ScAlN₂(100) grown on Au(111) by r²SCAN+rVV10 (remark: carriers leaked into the film; an idealized interface; this method failed its lab check) → frozen-ion A/C of the interface -0.7 m²/F, clamped-ion equivalent oxide thickness change ΔEOT -0.3 angstrom
LaOCl(001) grown on Ti(101̄0) by r²SCAN+rVV10 (remark: an idealized interface; this method failed its lab check) → frozen-ion A/C of the interface -3.3 m²/F, clamped-ion equivalent oxide thickness change ΔEOT -1.1 angstrom
monoclinic HfZrO₄(102̄) grown on monolayer WSe₂ by r²SCAN+rVV10 (remark: an idealized interface; this method failed its lab check) → frozen-ion A/C of the interface 9.2 m²/F, clamped-ion equivalent oxide thickness change ΔEOT 3.2 angstrom
Pnma SrHfO3(010) on Fm-3m Pt(100) by r²SCAN+rVV10 (remark: an idealized interface; this method failed its lab check) → frozen-ion A/C of the interface -2.5 m²/F, clamped-ion equivalent oxide thickness change ΔEOT -0.9 angstrom
ZrSiO₄(110) grown on bcc W(110) by r²SCAN+rVV10 (remark: an idealized interface; this method failed its lab check) → frozen-ion A/C of the interface -1.4 m²/F, clamped-ion equivalent oxide thickness change ΔEOT -0.5 angstrom
Fm-3m MgO(100) on P-6m2 WN(10-10) by r²SCAN+rVV10 (remark: an idealized interface; this method failed its lab check) → frozen-ion A/C of the interface 0.2 m²/F, clamped-ion equivalent oxide thickness change ΔEOT 0.1 angstrom
La₂SiO₅(010) grown on Pd(111) by r²SCAN+rVV10 (remark: an idealized interface; this method failed its lab check) → frozen-ion A/C of the interface 0.9 m²/F, clamped-ion equivalent oxide thickness change ΔEOT 0.3 angstrom
SrF₂(110) grown on Ag(110) by r²SCAN+rVV10 (remark: an idealized interface; this method failed its lab check) → frozen-ion A/C of the interface 2.7 m²/F, clamped-ion equivalent oxide thickness change ΔEOT 0.9 angstrom
YScO₃(001) grown on Ag(110) by r²SCAN+rVV10 (remark: an idealized interface; this method failed its lab check) → frozen-ion A/C of the interface 1.1 m²/F, clamped-ion equivalent oxide thickness change ΔEOT 0.4 angstrom
MgO(100) grown on Fe(100) by r²SCAN+rVV10 (remark: an idealized interface; this method failed its lab check) → frozen-ion A/C of the interface -0.2 m²/F, clamped-ion equivalent oxide thickness change ΔEOT -0.1 angstrom
ZrSiO₄(110) grown on TiC(100) by r²SCAN+rVV10 (remark: an idealized interface; this method failed its lab check) → frozen-ion A/C of the interface 2.3 m²/F, clamped-ion equivalent oxide thickness change ΔEOT 0.8 angstrom
trigonal GeO₂(101̄0) grown on WN(0001) by r²SCAN+rVV10 (remark: an idealized interface; this method failed its lab check) → frozen-ion A/C of the interface -2.3 m²/F, clamped-ion equivalent oxide thickness change ΔEOT -0.8 angstrom
P42/mnm MgF2(100) on P63/mmc Co(10-11) by r²SCAN+rVV10 (remark: an idealized interface; this method failed its lab check) → frozen-ion A/C of the interface 1.4 m²/F, clamped-ion equivalent oxide thickness change ΔEOT 0.5 angstrom
I-42m Zr3GeO8(001) on Fm-3m TaN(100) by r²SCAN+rVV10 (remark: an idealized interface; this method failed its lab check) → frozen-ion A/C of the interface 0.3 m²/F, clamped-ion equivalent oxide thickness change ΔEOT 0.1 angstrom
P4/nmm LaOF(001) on I41/amd Mo2N(001) by r²SCAN+rVV10 (remark: an idealized interface; this method failed its lab check) → frozen-ion A/C of the interface -1.6 m²/F, clamped-ion equivalent oxide thickness change ΔEOT -0.6 angstrom
cubic HfO₂(110) (distorted by relaxation) grown on TiAl(101), which rearranged by r²SCAN+rVV10 (remark: an idealized interface; this method failed its lab check) → frozen-ion A/C of the interface -0.3 m²/F, clamped-ion equivalent oxide thickness change ΔEOT -0.1 angstrom
triclinic HfZrO₄(101) grown on TiAl(001), which rearranged by r²SCAN+rVV10 (remark: an idealized interface; this method failed its lab check) → frozen-ion A/C of the interface -3.2 m²/F, clamped-ion equivalent oxide thickness change ΔEOT -1.1 angstrom
YF₃(010) grown on TiN(100) by r²SCAN+rVV10 (remark: an idealized interface; this method failed its lab check) → frozen-ion A/C of the interface 1.2 m²/F, clamped-ion equivalent oxide thickness change ΔEOT 0.4 angstrom
cubic HfO₂(110) (distorted by relaxation) grown on Ag(110) by r²SCAN+rVV10 (remark: an idealized interface; this method failed its lab check) → frozen-ion A/C of the interface 1.1 m²/F, clamped-ion equivalent oxide thickness change ΔEOT 0.4 angstrom
AlF₃(011̄2) grown on bcc W(100) by r²SCAN+rVV10 (remark: an idealized interface; this method failed its lab check) → frozen-ion A/C of the interface -2.5 m²/F, clamped-ion equivalent oxide thickness change ΔEOT -0.9 angstrom
LaLuO₃(100) grown on Au(110) by r²SCAN+rVV10 (remark: an idealized interface; this method failed its lab check) → frozen-ion A/C of the interface 1.2 m²/F, clamped-ion equivalent oxide thickness change ΔEOT 0.4 angstrom
Fm-3m SrF2(110) on Pnma SrRuO3(100) by r²SCAN+rVV10 (remark: an idealized interface; this method failed its lab check) → frozen-ion A/C of the interface 3.3 m²/F, clamped-ion equivalent oxide thickness change ΔEOT 1.1 angstrom
monoclinic ZrO₂(110) grown on graphene by r²SCAN+rVV10 (remark: an idealized interface; this method failed its lab check) → frozen-ion A/C of the interface 9.4 m²/F, clamped-ion equivalent oxide thickness change ΔEOT 3.3 angstrom
P4/nmm LaOBr(001) on Fm-3m NiSi2(110) by r²SCAN+rVV10 (remark: an idealized interface; this method failed its lab check) → frozen-ion A/C of the interface 8.8 m²/F, clamped-ion equivalent oxide thickness change ΔEOT 3.0 angstrom
MgO(100) grown on RuO₂(100) by r²SCAN+rVV10 (remark: an idealized interface; this method failed its lab check) → frozen-ion A/C of the interface 1.1 m²/F, clamped-ion equivalent oxide thickness change ΔEOT 0.4 angstrom
Fd-3m ZnGa2O4(100) on P-6m2 WN(10-12) by r²SCAN+rVV10 (remark: carriers leaked into the film; an idealized interface; this method failed its lab check) → frozen-ion A/C of the interface 0.4 m²/F, clamped-ion equivalent oxide thickness change ΔEOT 0.1 angstrom
hexagonal BN(0001) grown on TiN(100) by r²SCAN+rVV10 (remark: an idealized interface; this method failed its lab check) → frozen-ion A/C of the interface 0.9 m²/F, clamped-ion equivalent oxide thickness change ΔEOT 0.3 angstrom
Pnma SrHfO3(010) on Fm-3m Cu(100) by r²SCAN+rVV10 (remark: an idealized interface; this method failed its lab check) → frozen-ion A/C of the interface -1.0 m²/F, clamped-ion equivalent oxide thickness change ΔEOT -0.4 angstrom
rhombohedral Ga₂O₃(0001) grown on monolayer WSe₂ by r²SCAN+rVV10 (remark: an idealized interface; this method failed its lab check) → frozen-ion A/C of the interface 5.8 m²/F, clamped-ion equivalent oxide thickness change ΔEOT 2.0 angstrom
SiO₂(001) [P4₁2₁2] grown on cubic TaN(100) by r²SCAN+rVV10 (remark: an idealized interface; this method failed its lab check) → frozen-ion A/C of the interface 0.6 m²/F, clamped-ion equivalent oxide thickness change ΔEOT 0.2 angstrom
LaScO₃(001) grown on Au(110) by r²SCAN+rVV10 (remark: an idealized interface; this method failed its lab check) → frozen-ion A/C of the interface 1.6 m²/F, clamped-ion equivalent oxide thickness change ΔEOT 0.6 angstrom
cubic HfO₂(110) (distorted by relaxation) grown on RuAl(110) by r²SCAN+rVV10 (remark: an idealized interface; this method failed its lab check) → frozen-ion A/C of the interface -0.5 m²/F, clamped-ion equivalent oxide thickness change ΔEOT -0.2 angstrom